We ran HSE06 on lanthanum on the hafnium site in triclinic HfZrO4 (hafnium zirconate) (P-1, triclinic) (ordered alloy) (remark: less sure for a partly filled d or f shell; the host's gap may be too narrow; not checked against measurements) and found that its transition level ε(+1/-1) measured from the VBM is 0.92 eV and its transition level ε(+1/-1) measured down from the CBM is 4.53 eV. When Nb on Si's site in α-Si3N4 (P31c) (on the 6c site with 4 N neighbours at a mean 1.74 Å) is calculated with DD-RSH-CAM (remark: less sure for a partly filled d or f shell; this method missed its lab check), the transition level ε(+1/0) measured from the VBM is 3.39 eV, the donor ionization energy (+1/0) is 3.86 eV, the acceptor ionization energy (0/-1) is 4.56 eV, the transition level ε(0/-1) measured down from the CBM is 2.69 eV, the transition level ε(-1/-3) measured from the VBM is 6.36 eV and the transition level ε(-1/-3) measured down from the CBM is 0.90 eV. We ran DD-PBE0 on r2SCAN geometries on an excess Mo atom in non-crystalline In2O3 (averaged over cells with only the lowest-energy site of each counted) (remark: not checked against measurements; a learned potential made the glass; charge or spin leaves the guest in some cells; an electronic state is unsure; a charge between them is left out, as it didn't stay on the guest; inside a band) and found that its transition level ε(+6/0) measured from the VBM is 2.69 eV. We ran r2SCAN on substitutional rhodium in diamond-cubic germanium (Fd-3m, cubic) (spin magnetic moments of 1 and 0 μB in charge states 0 and -1, respectively) (remark: this method missed its lab check) and found that its acceptor ionization energy (0/-1) is 0.42 eV and its transition level ε(0/-1) measured down from the CBM is 0.02 eV.